Computed values

According to PBEsol+D3, Na$_{2}$CdPbS$_{2}$Se$_{2}$ (Fmm2) (remark: doubtful: it includes the strain energy of another functional's geometry) has a formation energy per atom of -0.6 eV/atom. At the BLYP level, Mg$_{2}$HgSn (Fm-3m) shows a formation energy per atom of -0.1 eV/atom. At the LDA level, Ag4CaBi2 (R-3m) shows a formation energy per atom of -0.2 eV/atom. At the GAM level, AgAuSn (F-43m) shows a formation energy per atom of 0.0 eV/atom. At the MS2 level, W$_{2}$Cu$_{3}$Zn (P4/mmm) shows a formation energy per atom of 0.2 eV/atom. At the PBEsol level, MgTl2ZnF6 (Fm-3m) shows a formation energy per atom of -2.4 eV/atom. According to PBEsol, TaC$_{2}$ (P6/mmm) has a formation energy per atom of 1.3 eV/atom. According to PET-OMat-S (machine-learned potential), BaIr$_{2}$P$_{2}$ (I4/mmm) has a formation energy per atom of -0.9 eV/atom. At the PET-MAD-S 1.6 (machine-learned potential) level, yttrium selenide fluoride (P6$_{3}$mc) shows a formation energy per atom of -3.1 eV/atom. At the optB88-vdW level, Hf$_{2}$ZnCd (P4/mmm) shows a formation energy per atom of -0.1 eV/atom. At the optPBE-vdW level, Hg3GeO4 (P1) shows a formation energy per atom of -0.8 eV/atom. At the r²SCAN level, TiVRuC (P-3m1) shows a formation energy per atom of -0.6 eV/atom.